First-principles data

HSE06 run on KDyO2 (R-3m, #166) (remark: 4f levels left out) finished: computed band gap = 5.5 eV